First-principles data

Y2CoAl4Ge2 (space group I4/mmm) was studied in r²SCAN, where its shear modulus equals 73.1 GPa, its Young's modulus equals 176 GPa, its Poisson ratio equals 0.20, its density equals 4.94 g/cm³, its hydrostatic bulk modulus equals 98.6 GPa and its universal anisotropy index equals 0.11.

Within r²SCAN, Al4Co3 (space group R-3m, No. 166) is found to have a states at the Fermi level of 0.32 per eV per atom.

Ag4Br5Cl2 (space group P-1, No. 2) was studied in r2SCAN+rVV10, where its electrons per atom (filled shells, Ag 4d) equals 9.7, its band centre from the Fermi level (filled shells, Ag 4d) equals -3.23 eV, its electrons per atom (filled shells, Br 4p) equals 5.4, its band centre from the Fermi level (filled shells, Br 4p) equals -2.29 eV, its electrons per atom (filled shells, Cl 3p) equals 5.5 and its band centre from the Fermi level (filled shells, Cl 3p) equals -2.98 eV.

CuGa4La2Rh3 (space group P-4m2, No. 115) was studied in r²SCAN, where its interband ε2 (0.5 eV) equals 80, its interband ε2 (0.75 eV) equals 47, its interband ε2 (1 eV) equals 41, its interband ε2 (1.25 eV) equals 25, its interband ε2 (1.5 eV) equals 17 and its interband ε2 (2 eV) equals 18.

Within r²SCAN, AgAu7Ca2 (space group P-4m2, No. 115) is found to have an electrons per atom (filled shells, Ag 4d) of 9.9, a band centre from the Fermi level (filled shells, Ag 4d) of -4.68 eV, an electrons per atom (filled shells, Au 5d) of 9.8 and a band centre from the Fermi level (filled shells, Au 5d) of -4.53 eV.

Within r2SCAN + SOC, Zn3O(SO4)2 (space group Cmcm) is found to have a valence spin splitting of 0.00 meV, a valence spin splitting coefficient α of 0.00 eV Å, a conduction spin splitting of 0.00 meV and a conduction spin splitting coefficient α of 0.00 eV Å.

F4IRb (space group C2/c, No. 15) was studied in r²SCAN, where its electron mass (at 8° from the normal to the bc plane) equals 1.4 m_e, its electron mass (at 8° from c) equals 3.3 m_e and its electron mass (along b) equals 4.5 m_e.

Ba3Ge2MnO8 (space group P-3m1, No. 164) was studied in HSE06, where its theoretical least direct gap equals 4.44 eV.

Within r²SCAN, BO3PSr3 (space group P63/mmc, No. 194) is found to have a field gradient Vzz (O) of -5.18 ×10²¹ V/m², a field gradient's asymmetry (O) of 0.62, a quadrupole coupling size (O) of 3.21 MHz and a highest NQR line (O) of 0.904 MHz.

F6GeH10N4 (space group P21/c, No. 14) was studied in r2SCAN+rVV10, where its electrons per atom (filled shells, H 1s) equals 0.4, its band centre from the valence band top (filled shells, H 1s) equals -6.34 eV, its electrons per atom (filled shells, F 2p) equals 5.6 and its band centre from the valence band top (filled shells, F 2p) equals -3.00 eV.

Within r2SCAN+U, Ra2SrPuO6 (space group P21/c) is found to have an electrons per atom (filled shells, Pu 6d) of 1.7, a band centre from the valence band top (filled shells, Pu 6d) of -3.44 eV, an electrons per atom (filled shells, Pu 5f) of 4.7, a band centre from the valence band top (filled shells, Pu 5f) of -2.09 eV, an electrons per atom (filled shells, O 2p) of 4.9 and a band centre from the valence band top (filled shells, O 2p) of -2.36 eV.

Within r²SCAN, La3Mg2SbO9 (space group P21/c) is found to have an electrons per atom (filled shells, Sb 5p) of 1.0, a band centre from the valence band top (filled shells, Sb 5p) of -4.69 eV, an electrons per atom (filled shells, O 2p) of 5.0 and a band centre from the valence band top (filled shells, O 2p) of -1.92 eV.

Within r²SCAN, Ca2Au2Pb (space group P4/mbm) is found to have a colour CIELAB (L*) of 82, a colour CIELAB (a*) of 5, a colour CIELAB (b*) of 4 and a colour CIELAB (C*) of 6.

Within r²SCAN, Np3O12PtRb2 (space group R-3m, No. 166) is found to have an energy above hull of 34 meV/atom, a cohesive energy of 5.51 eV/atom, a density of 6.75 g/cm³ and a formation energy with spin-orbit coupling of -2.547 eV/atom.

C17H21N (space group P-1, No. 2) was studied in r2SCAN+rVV10, where its formation energy equals -0.1 eV/atom.

PdRh2Zr (space group P4/mmm, No. 123) was studied in r²SCAN, where its mean Bader charge (Zr) equals 1.76 e, its mean Bader charge (Rh) equals -0.60 e and its mean Bader charge (Pd) equals -0.57 e.

C7H2Br2FN (space group P21/c) was studied in HSE06, where its theoretical band gap equals 4.2 eV.

Within r2SCAN+rVV10, Ba6Bi2NSb (space group P21/c, No. 14) is found to have a mean Bader basin volume (Ba) of 32.9 Å³, a mean Bader basin volume (Bi) of 66.6 Å³, a mean Bader basin volume (Sb) of 56.2 Å³ and a mean Bader basin volume (N) of 22.4 Å³.

Sc4AsS3 (space group I4/mmm) was studied in r²SCAN (remark: metallic, and in good metals electrons carry most of the heat), where its electronic thermal conductivity by Wiedemann Franz at 300 K equals 27 W/(m K), its bulk over shear modulus equals 1.65, its longitudinal sound speed equals 6.80 km/s, its transverse sound speed equals 3.94 km/s, its mean sound speed equals 4.37 km/s, its Debye temperature equals 493 K and its minimum lattice thermal conductivity equals 1.2 W/(m K).

Within r2SCAN shifted to the HSE06 gap, CoNaSSe (space group R3m, No. 160) is found to have a theoretical onset above band gap of 0.73 eV, an onset of direct absorption at 10 per μm of 2.35 eV, a direct absorption at 589 nm of 0.00 per μm and an efficiency of an ideal solar cell 0.5 μm thick by direct absorption of 10.7 %.

In the lab, Ag2O3Se (P21/c) shows a density of 5.93 g/cm³ (298 K). Ag2O3Se (space group P21/c, No. 14) was studied in r²SCAN, where its shear modulus equals 8.4 GPa, its Young's modulus equals 23.7 GPa, its Poisson ratio equals 0.41, its density equals 6.53 g/cm³, its hydrostatic bulk modulus equals 44.6 GPa and its universal anisotropy index equals 0.95.

Within r²SCAN, perovskite O3RhSc is found to have a field gradient Vzz (Sc) of -5.38 ×10²¹ V/m², a field gradient's asymmetry (Sc) of 0.59, a quadrupole coupling size (Sc) of 28.6 MHz, a highest NQR line (Sc) of 5.90 MHz, a field gradient Vzz (Rh) of -3.47 ×10²¹ V/m² and a field gradient's asymmetry (Rh) of 0.70.

Within r²SCAN, NbRuTa2 (space group P4/mmm, No. 123) is found to have an interband ε2 (3 eV) of 19 and an interband ε2 (5 eV) of 17.

Within r2SCAN+rVV10, C5H7ClN2NiO4 (space group Pna21) is found to have a magnetisation of 0.056 T.

The 119Sn Mössbauer spectrum of CaGa2SnO6 (space group R3) was studied in r²SCAN, where its isomer shift against CaSnO3 or SnO2 (Sn) equals 0.24 mm/s, its quadrupole splitting (Sn) equals -0.32 mm/s, its field gradient Vzz (Sn) equals 3.84 ×10²¹ V/m² and its field gradient's asymmetry (Sn) equals 0.00.

I9Nb6S (space group P-1, No. 2) was studied in r2SCAN+rVV10, where its volume equals 32 Å³/atom.

Within r²SCAN, C3S3Sc4Ti2 (space group C2/c, No. 15) is found to have an electrons per atom (filled shells, Sc 3d) of 1.8, an electrons per atom (filled shells, Ti 3d) of 2.7, a band centre from the Fermi level (filled shells, Ti 3d) of -2.99 eV, an electrons per atom (filled shells, C 2p) of 3.5, a band centre from the Fermi level (filled shells, C 2p) of -2.73 eV and an electrons per atom (filled shells, S 3p) of 4.8.

Ca2Ga3Pd4Sc (space group P-4m2, No. 115) was studied in r²SCAN, where its electrons per atom (filled shells, Ga 4p) equals 2.5 and its band centre from the Fermi level (filled shells, Ga 4p) equals -2.69 eV.

GeNi6Sb (space group Pmm2, No. 25) was studied in r²SCAN, where its nearest neighbours (Ni–Ge) equals 2.49 Å, its nearest neighbours (Ni–Ni) equals 2.49 Å and its nearest neighbours (Ni–Sb) equals 2.55 Å.

Within r²SCAN, AcEuPd4 (space group F-43m, No. 216) is found to have a unscreened plasma energy of free electrons of 3.57 eV, a lowest plasmon of 9.32 eV, a plasmonic quality −ε1/ε2 at 633 nm of 0.06, a sunlight absorbed by an opaque piece of 44 %, a daylight through a 10 nm film of 25 % and a mean interband ε2 from 800 to 2500 nm of 28.

Within r2SCAN+rVV10 shifted to the HSE06 gap, Ag2Mg3Br8 (space group C2/m) is found to have a refractive index at 589 nm (nearly perpendicular to the bc plane) of 1.91, a refractive index at 589 nm (at 5° from c) of 1.97 and a refractive index at 589 nm (along b) of 1.98.

Within r²SCAN, AlMg4Rh2Si (space group P-6m2, No. 187) is found to have an absorption of a small sphere in water (400 to 700 nm) of 17 μm²/μm³ and an absorption of a small sphere in water (700 to 1350 nm) of 4.7 μm²/μm³.